First-principles data

| Formula | Symmetry | Theory | Result |
|---|---|---|---|
| Ca₂Tl₅Sb | No. 123 | r2SCAN meta-GGA | mass density 8.94 g/cm^3; decomposition energy ΔEd (compound minus competing phases) 105 meV per atom; atomisation energy per atom 2.49 eV per atom; electronic density of states at the Fermi level N(EF) 0.58 per eV per atom |
| WOSCl₆ | No. 1 | r2SCAN+rVV10 | mass density 3.38 g/cm^3; atomisation energy per atom 3.50 eV per atom |
| Mg₃NbN | No. 164 | DFT (PBEsol) | mass density 3.55 g/cm^3; electronic density of states at the Fermi level N(EF) 0.41 per eV per atom |
| Sc₂TcIn | No. 225 | r2SCAN meta-GGA | mass density 6.54 g/cm^3; electronic density of states at the Fermi level N(EF) 0.47 per eV per atom |
| NbOBr2 | C2/m | r2SCAN+D4 | mass density 4.83 g/cm^3 |
| SnMoO₄ | No. 9 | r2SCAN meta-GGA | mass density 5.54 g/cm^3; decomposition energy ΔEd (compound minus competing phases) 121 meV per atom; atomisation energy per atom 5.24 eV per atom |
| Nd₂TiN₂S₂ | No. 42 | r2SCAN meta-GGA | mass density 5.98 g/cm^3; decomposition energy ΔEd (compound minus competing phases) -23 meV per atom |
| V2GaAl5 | P-4m2 | r2SCAN meta-GGA | mass density 4.43 g/cm^3; decomposition energy ΔEd (compound minus competing phases) 0 meV per atom; atomisation energy per atom 4.09 eV per atom; electronic density of states at the Fermi level N(EF) 0.18 per eV per atom |